{"formula": "Y5C3P", "sg": "Cmcm, no. 63", "xc": "r2SCAN", "remark": "the magnetic order is undecided", "net moment [μB per atom]": 0.12}
{"formula": "ordered Ge0.75Si0.25O2", "sg": "C2/m, no. 12", "xc": "r2SCAN", "energy of formation [eV per atom]": -2.07}
{"formula": "Ba6Si", "sg": "P21/c, no. 14", "xc": "r2SCAN", "volume [Å³ per atom]": 55.8}
{"formula": "MnBr2", "sg": "R-3, no. 148", "xc": "r²SCAN+U+rVV10", "shear modulus [GPa]": 11, "Young's modulus [GPa]": 28}
{"formula": "o-SiP", "xc": "r²SCAN+rVV10", "density [g/cm³]": 2.36, "energy above competing phases [meV/atom]": -43, "cohesive energy [eV/atom]": 4.35, "experiment": "density 2.4 g/cm³ (powder)"}
{"formula": "Co15Ni2Pd", "sg": "P-62m, no. 189", "xc": "r2SCAN", "volume [Å³ per atom]": 10.9}
{"formula": "LuIrO4", "sg": "C2/m, no. 12", "xc": "r2SCAN", "volume [Å³ per atom]": 11.9}
{"formula": "L10 CoPd", "xc": "r2SCAN", "density [g/cm³]": 10.46, "energy above competing phases [meV/atom]": 78, "cohesive energy [eV/atom]": 4.35, "states at Fermi level [per eV per atom]": 0.71}